At the r2SCAN with semicore states level, an O atom (bonded to 1 In, 1 Ga and 2 Zn at 1.88 to 2.29 Å) in amorphous InGaZnO4 generated with a cooling rate of 3 K/ps (quenched sample no. 3, free of defects) (remark: such values missed their lab check; a learned potential made the glass) shows a nuclear quadrupole coupling constant C_Q of ¹⁷O of 3.71 MHz.

At the harmonic transition-state theory on RPBE//rev-vdW-DF2 level, the reaction Mo((CH3)3CNH)((CH3)3CN)(NH2)* + H* → Mo((CH3)3CN)(NH2)* + (CH3)3CNH2* on Mo/N-terminated β-Mo2N(001) (remark: the program warned about an electronic state; the saddle is only one stage's, and another may be higher; DFT didn't follow the whole path) shows a base-10 logarithm of the per-site forward rate constant in s⁻¹ at 200 °C and unit coverages of -7.5, a base-10 logarithm of the per-site forward rate constant in s⁻¹ at 300 °C and unit coverages of -3.8, a base-10 logarithm of the per-site forward rate constant in s⁻¹ at 400 °C and unit coverages of -1.3 and a log10 of the reverse rate coefficient in s⁻¹ per surface site at 300 °C, for unit coverages of the reacting species of -6.1.